First-principles data

HSE06 on r²SCAN geometries gives an O atom (bonded to 3 In and 1 Ga; 2.73 Å from the defect) at an O vacancy (charge 0; the missing O was bonded to 2 In and 2 Ga; nearest metals Ga at 1.8 Å, In at 1.9 Å, Ga at 2.2 Å, In at 2.7 Å and Ga at 3.3 Å) in In-Ga-O in the amorphous phase (In:Ga at. ratio 3:1) (remark: such values missed their lab check; a learned potential made the glass; it may ionize in a larger cell) a ¹⁷O quadrupole coupling C_Q (eQV_zz/h) of -2.12 MHz. LAK on r²SCAN geometries predicts that an O atom (bonded to 3 In; 3.74 Å from the defect) at an O vacancy (charge +2; the missing O was bonded to 2 In and 2 Zn; nearest metals Zn at 1.8 Å, In at 2.3 Å, Zn at 2.9 Å, In at 2.9 Å and Zn at 3.2 Å) in amorphous oxide with a metal composition of In:Ga:Zn = 2:1:2 (remark: such values missed their lab check; a learned potential made the glass) has a ¹⁷O quadrupole coupling C_Q (eQV_zz/h) of 4.97 MHz.